Calculated properties

HfZr3S3Se5 (Cm, No. 8)
functional: PET-OMat-S+D3(BJ) (machine-learned potential)
frequency of the lowest Γ-point optical mode (negative values denote imaginary frequencies): 30.21 cm⁻¹

FeCoGa (I4mm, No. 107)
functional: r²SCAN
remark: doubtful
frequency of the lowest Γ-point optical mode (negative values denote imaginary frequencies): 191.4 cm⁻¹

CoNi2InSb (P3m1)
functional: PBEsol
frequency of the lowest Γ-point optical mode (negative values denote imaginary frequencies): 80.25 cm⁻¹

Fe2Co2Al (R-3m, No. 166)
functional: LDA
frequency of the lowest Γ-point optical mode (negative values denote imaginary frequencies): 221.2 cm⁻¹

Fe3Co4Ni3 (P3m1, No. 156)
functional: MACE-MPA-0 (machine-learned potential)
frequency of the lowest Γ-point optical mode (negative values denote imaginary frequencies): 37.61 cm⁻¹

CsYCl2Br2 (R3m, No. 160)
functional: PET-OMat-S (machine-learned potential)
frequency of the lowest Γ-point optical mode (negative values denote imaginary frequencies): 26.50 cm⁻¹

Pt5Ge (C2/m)
functional: MACE-MPA-0 (machine-learned potential)
frequency of the lowest Γ-point optical mode (negative values denote imaginary frequencies): 47.11 cm⁻¹

Hf3C2N (P-3m1)
functional: PBEsol
frequency of the lowest Γ-point optical mode (negative values denote imaginary frequencies): 104.4 cm⁻¹

Ni3PdSn3 (Cm, No. 8)
functional: MACE-MPA-0 (machine-learned potential)
frequency of the lowest Γ-point optical mode (negative values denote imaginary frequencies): 54.79 cm⁻¹

Hf3Zr2CrN6 (P2/m, No. 10)
functional: PET-OMat-S (machine-learned potential)
frequency of the lowest Γ-point optical mode (negative values denote imaginary frequencies): 76.82 cm⁻¹

In5Al2As3Sb4 (R3m, No. 160)
functional: PET-OMAD-S (machine-learned potential)
frequency of the lowest Γ-point optical mode (negative values denote imaginary frequencies): 21.46 cm⁻¹

Mg6Pd4ZnCdSi4 (Cm, No. 8)
functional: SevenNet-l3i5 (machine-learned potential)
frequency of the lowest Γ-point optical mode (negative values denote imaginary frequencies): 52.81 cm⁻¹

Hf8Co3Cu (C222, No. 21)
functional: PET-OMat-S (machine-learned potential)
frequency of the lowest Γ-point optical mode (negative values denote imaginary frequencies): 44.04 cm⁻¹

Se (P3121)
functional: LDA
frequency of the lowest Γ-point optical mode (negative values denote imaginary frequencies): 135.6 cm⁻¹

TaFe4Cd (F-43m, No. 216)
functional: MACE-MPA-0 (machine-learned potential)
frequency of the lowest Γ-point optical mode (negative values denote imaginary frequencies): 127.7 cm⁻¹

KLiTeBr4Cl2 (C2, No. 5)
functional: PBEsol
frequency of the lowest Γ-point optical mode (negative values denote imaginary frequencies): 31.67 cm⁻¹

Cs2BaZn2Te4 (C2/m, No. 12)
functional: PBEsol
frequency of the lowest Γ-point optical mode (negative values denote imaginary frequencies): 31.70 cm⁻¹

CoPt3Ti3Al (C222, No. 21)
functional: MACE-MPA-0 (machine-learned potential)
frequency of the lowest Γ-point optical mode (negative values denote imaginary frequencies): 63.69 cm⁻¹

CaScZn2Ge2 (P-3m1)
functional: MACE-MPA-0 (machine-learned potential)
frequency of the lowest Γ-point optical mode (negative values denote imaginary frequencies): 53.31 cm⁻¹

PdPtNiGa (P4/nmm, No. 129)
functional: PBEsol
frequency of the lowest Γ-point optical mode (negative values denote imaginary frequencies): 84.79 cm⁻¹

KBiHfTiO6 (F-43m)
functional: MACE-MPA-0 (machine-learned potential)
frequency of the lowest Γ-point optical mode (negative values denote imaginary frequencies): -228.8 cm⁻¹

UGa2 (P6/mmm, No. 191)
functional: BEEF-vdW
remark: doubtful: the cell's symmetry or starting geometry may have kept it from a lower structure
frequency of the lowest Γ-point optical mode (negative values denote imaginary frequencies): 114.8 cm⁻¹

Y3Ni4As4 (Immm)
functional: PBEsol
frequency of the lowest Γ-point optical mode (negative values denote imaginary frequencies): 58.28 cm⁻¹

Li3NbSeTe3 (R3m)
functional: r²SCAN
frequency of the lowest Γ-point optical mode (negative values denote imaginary frequencies): 35.41 cm⁻¹